Computed values

When ZrSn3O8 (Cm) is calculated with optPBE-vdW, the energy of mixing from SnO2 and ZrO2 in the C2/m structure is -3.621 meV/atom.